Simulation summary

[rev-vdW-DF2] adsorbed AlH(N(CH3)3) on CoAl(110) with Al/Co termination (remark: this method missed its lab check): formation energy (against Al(s), CH4(g), NH3(g) and H2(g)) = 0.11 eV
[RPBE//r2SCAN+rVV10] bare MgO(100), reaction Mg* + NbF5(g) → [1 Nb in Mg's place, with 3 F adsorbed]* + MgF2(g) at a top Mg atom (originally bonded to 5 O), 1.41 nm² cell (remark: not checked against measurements): reaction energy of the conversion = 0.75 eV
[PBE0-D3(BJ)//ωB97X-D3(BJ)] reaction B(O)H(g) + e⁻ → BO⁺(g) + H(g) + 2e⁻ (remark: not checked against measurements): thermochemical threshold energy at 0 K = 17.86 eV
[DD-r2SCAN] 4H-carborundum [P63mc], magnesium-on-silicon substitution, Si(k) site, total magnetization 2 μ_B (q = 0) and 1 μ_B (q = -1) (remark: such values missed their lab check): emission width at 0 K (hole capture at charge -1) = 0.33 eV